compound; system; functional; remark; elastic stiffness coefficient c11 (Voigt notation) [GPa]; elastic stiffness coefficient c12 (Voigt notation) [GPa]; elastic stiffness coefficient c13 (Voigt notation) [GPa]; elastic stiffness coefficient c33 (Voigt notation) [GPa]; elastic stiffness coefficient c44 (Voigt notation) [GPa]
w-GaN:Gd with Gd at 16.7% of cation sites; (0001) film, ε_xx = ε_yy = +2%, single SQS cell (Ga40Gd8N48), single ferroelectric domain; DFT (LDA); not checked against measurements; 265; 114; 106; 263; 80